Calculated properties

Cs3AuGe4 (Pmmn) by r²SCAN -> formation energy -0.34 eV atom⁻¹
Hf4Ir3Cu (I4/mmm) by r²SCAN -> ε′(633 nm) -3.0, Im(ε) at 633 nm 15